First-principles data

We ran PBE0-D3(BJ) on gaseous SeHCl and found that its magnitude of the dipole moment is 1.41 D, its E_HOMO is -7.05 eV, its computed HOMO–LUMO gap is 4.67 eV, its ZPE correction to the electronic energy is 21.8 kJ/mol, its absolute entropy at 298 K (standard state) is 264 J/(mol K) and its harmonic IR peak position of the most intense band is 430 1/cm. We ran ωB97M-V without VV10//ωB97X-D3(BJ) on gaseous Hf(OtBu)2 (name: bis(tert-butoxo)hafnium) and found that its magnitude of the dipole moment is 1.95 D. When gaseous MoH(OSi(NH2)3)(MeCp)(CO)(NO) is calculated with ωB97X-D3(BJ), the permanent electric dipole moment (μ) is 2.98 D. We ran scalar-relativistic r2SCAN on the Sc + Ga system (two neutral atoms in free space) (for the lowest state found, signed by the polarity of the gallium end) and found that its dipole moment at R = 1.1 Å is -6.77 D, its dipole moment at R = 1.2 Å is -6.72 D, its dipole moment at R = 1.3 Å is -6.71 D, its dipole moment at R = 1.4 Å is -6.73 D, its dipole moment at R = 1.5 Å is -6.78 D and its dipole moment at R = 1.6 Å is -6.85 D. When gaseous SiI3 is calculated with PBE0-D3(BJ), the magnitude of the dipole moment is 0.14 D, the E_HOMO is -6.54 eV, the computed HOMO–LUMO gap is 2.72 eV, the ZPE correction to the electronic energy is 7.8 kJ/mol, the absolute entropy at 298 K (standard state) is 375 J/(mol K) and the harmonic IR peak position of the most intense band is 397 1/cm. When gaseous Si(CH3)2(OC6H5)(N(CH3)2) is calculated with ωB97X-D3(BJ), the permanent electric dipole moment (μ) is 1.40 D. We ran PBE0-D3(BJ) on gaseous RuHF2 and found that its magnitude of the dipole moment is 0.56 D, its E_HOMO is -8.23 eV, its computed HOMO–LUMO gap is 4.41 eV, its ZPE correction to the electronic energy is 26.6 kJ/mol, its absolute entropy at 298 K (standard state) is 295 J/(mol K) and its harmonic IR peak position of the most intense band is 701 1/cm. When the Sb + Bi system (two neutral atoms in free space) (for the lowest state found, signed by the polarity of the bismuth end) is calculated with scalar-relativistic r2SCAN, the dipole moment at R = 1.5 Å is 0.12 D, the dipole moment at R = 1.6 Å is 0.14 D, the dipole moment at R = 1.8 Å is 0.22 D, the dipole moment at R = 2 Å is 0.36 D, the dipole moment at R = 2.2 Å is 0.51 D and the dipole moment at R = 2.4 Å is 0.64 D.